Ir(111) slab with a p(2×2) array of O adatoms in threefold fcc positions (¼ monolayer), intact adsorbed WOCl4, surface coverage 0.98 nm⁻² by r²SCAN on r²SCAN+rVV10 geometries (remark: partly dissociated, with a bond stretched by over 18%; at best metastable, as a reacted form is lower; a bond of the surface opens) → work function (WF) of the surface with the adsorbed species 6.45 eV
adsorbate-free Pt (111) facet, intact adsorbed hexafluoroacetylacetone (enol), surface coverage 0.94 nm⁻² by r²SCAN on r²SCAN+rVV10 geometries → work function (WF) of the surface with the adsorbed species 5.86 eV
adsorbate-free Mo (110) facet, intact adsorbed NiCp2, surface coverage 0.89 nm⁻² by r²SCAN on r²SCAN+rVV10 geometries (remark: partly dissociated, with a bond stretched by over 18%; at best metastable, as a reacted form is lower) → work function (WF) of the surface with the adsorbed species 3.51 eV
adsorbate-free Al (111) facet, adsorbed product of the step WF6 → WF5* + F*, surface coverage 0.91 nm⁻² by r²SCAN on r²SCAN+rVV10 geometries (remark: the product may have lower forms) → work function (WF) of the surface with the adsorbed species 5.57 eV
TiN(100) (clean surface), intact adsorbed SiMeCl3, surface coverage 0.86 nm⁻² by r²SCAN on r²SCAN+rVV10 geometries (remark: at best metastable, as a reacted form is lower) → work function (WF) of the surface with the adsorbed species 3.40 eV